Simulation summary

MoW₃Si₄Ge₄ in Immm, #71 by DFT-r2SCAN -> density of states within about 0.4 eV of the Fermi energy 0.153 states/eV per atom, enthalpy of mixing ΔH_mix from the Cmmm end members MoSiGe and WSiGe 0.132 meV atom⁻¹
La₅Pb₃Sb in P6₃/mcm, #193, Sn_Pb, doped with 16.7% tin by DFT-r2SCAN -> density of states within about 0.4 eV of the Fermi energy 0.669 states/eV per atom
SnPd₁₅Te₁₆ in P-3m1, #164 by HSEsol -> density of states within about 0.4 eV of the Fermi energy 0.439 states/eV per atom
RhPO₅ in C2/c, #15 by r²SCAN+D3(BJ) -> density of states within about 0.4 eV of the Fermi energy 0.378 states/eV per atom, near-EF spin polarization -27.88 %, maximum local spin moment 0.558 μ_B
TiMo₃Te₈ in Pmm2, #25, neutral V_Mo (site 2 of 3), periodic cell with 24 atoms by r²SCAN+rVV10 -> density of states within about 0.4 eV of the Fermi energy 0.665 states/eV per atom
LaScGa₆ in P4/mmm, #123 by BEEF-vdW -> density of states within about 0.4 eV of the Fermi energy 0.458 states/eV per atom
La₃Bi₂S in P-3m1, #164 by r²SCAN+SOC -> density of states within about 0.4 eV of the Fermi energy 0.375 states/eV per atom
Sr₂Pt₃AgAl₄ in P-4m2, #115, La_Sr, 1 of 8 replaced by DFT-r2SCAN -> density of states within about 0.4 eV of the Fermi energy 0.532 states/eV per atom
HfFe₄Al₈ in I4/mmm, #139 by BEEF-vdW -> density of states within about 0.4 eV of the Fermi energy 0.517 states/eV per atom, near-EF spin polarization -20.41 %, maximum local spin moment 1.308 μ_B
NbMoCr₂C₂ in P4mm, #99, neutral Hᵢ, periodic cell with 24 atoms by DFT-r2SCAN -> density of states within about 0.4 eV of the Fermi energy 0.613 states/eV per atom
AgGa7 in Fm-3m, neutral H interstitial, 32-atom cell by WC (remark: doubtful) -> density of states within about 0.4 eV of the Fermi energy 0.396 states/eV per atom
AlB2-type zirconium diboride, Al_B, 1 of 16 replaced by DFT-HSE06 -> density of states within about 0.4 eV of the Fermi energy 0.095 states/eV per atom